DFT results

When Ga$_{3}$W in contact with a-HfSiO$_{4}$ is calculated with r2SCAN with HSE06 band edges (remark: a learned potential made the glass; doubtful), the hole barrier is 4.51 eV.